Calculated properties

Hf2VCr2N5 [R3m] by PBEsol (remark: doubtful) → ΔEf -1.23 eV atom⁻¹
La₃Rh₂CdGa₂ [Amm2] by HSE06 → volume per atom 24.2 Å³/atom